With rVV10, we obtain for trigonal ordered HfS1.5Te0.5 [P3m1, trigonal] a N(E) within ~0.2 eV of EF of 0.254 states/eV per atom, an isotropic shear modulus μ (Hill approximation) of 21.95 GPa, a Hill-averaged Young's modulus of 54.66 GPa, a stiffness matrix element C11 of 111.1 GPa, a stiffness matrix element C12 of 22.93 GPa and a stiffness matrix element C13 of 11.92 GPa.